CaZrSi2O7 in C2 / HSE06, on the structure from r2SCAN+rVV10, of the electrons alone, at long wavelengths / HSE06 refractive index: 1.747 / Δn (HSE06): 0.042; vs measured: refractive index 1.736 (gittinsite, at 589 nm)
ZrNbO4 in C2/m / HSE06, on the structure from r2SCANh, of the electrons alone, at long wavelengths / HSE06 refractive index: 2.270 / Δn (HSE06): 0.418
FeV2O6 in C2/c, #15 / HSE06, on the structure from r2SCAN+U, of the electrons alone, at long wavelengths / HSE06 refractive index: 2.074 / Δn (HSE06): 0.051
CrVO4-type FeVO4 / HSE06, on the structure from r2SCAN+U, of the electrons alone, at long wavelengths / HSE06 refractive index: 2.178 / Δn (HSE06): 0.056
K2NiF4-type Ca2GeO4 in I4/mmm, #139 / HSE06, on the structure from r2SCAN0, of the electrons alone, at long wavelengths / HSE06 refractive index: 1.868 / Δn (HSE06): 0.014
Na3Sr2SbO6 in C2/m, #12 / HSE06, on the structure from PBE0, of the electrons alone, at long wavelengths / HSE06 refractive index: 1.724 / Δn (HSE06): 0.104
baddeleyite-type NbON in P21/c / HSE06, on the structure from r2SCANh, of the electrons alone, at long wavelengths / HSE06 refractive index: 2.888 / Δn (HSE06): 0.282
NaCaTiTaO6 in Pc, #7 / HSE06, on the structure from r2SCANh, of the electrons alone, at long wavelengths / HSE06 refractive index: 2.163 / Δn (HSE06): 0.035
CaIn2O4 in Fd-3m, #227 / HSE06, on the structure from r2SCAN, of the electrons alone, at long wavelengths / HSE06 refractive index: 1.876 / Δn (HSE06): 0.000
wurtzite ZnO / HSE06, on the structure from r2SCANh, of the electrons alone, at long wavelengths / HSE06 refractive index: 1.931 / Δn (HSE06): 0.014; vs measured: refractive index 2.029 (wurtzite, 300 K, one of two principal indices), size of the birefringence 0.016 (hexagonal, at 589 nm)
Ho2Mn2O7 pyrochlore / HSE06, on the structure from r2SCAN+U, of the electrons alone, at long wavelengths / HSE06 refractive index: 2.479 / Δn (HSE06): 0.000
MgHgZn2S4 in I-4, #82 / HSE06, on the structure from r2SCANh, of the electrons alone, at long wavelengths / HSE06 refractive index: 2.287 / Δn (HSE06): 0.030